Computed values

At the r2SCAN level, monoclinic intermetallic Pd4Au3Ga2 (C2/m) shows an ε2^inter(0.5 eV) of 64, an ε2^inter(0.75 eV) of 46, an ε2^inter(1 eV) of 24, an ε2^inter(1.25 eV) of 17, an ε2^inter(1.5 eV) of 20 and an ε2^inter(2 eV) of 12.

At the r2SCAN level, orthorhombic intermetallic Y3Ag3Al8 (Immm) shows a computed band gap of 0.00 eV.